Computed values

[HSE06 with spin-orbit coupling] MgIn2SnN4 (space group Pmn21), donors: 5, acceptors: 5, bias: 0.3: calculated excess of its least direct gap over that gap = 0.00 eV, density-of-states mass of the n side's electrons = 0.16 mₑ